First-principles data

According to HISS, the (010) surface of YWN3 (Pmc21) (17.7 Å film) has an electron affinity of 3.1 eV.
At the DFT (LDA) level, Sb substituting for S (site 3 of 7) in a sheet of W5S7Se3 (1 in 14) shows an electron affinity of 5.6 eV.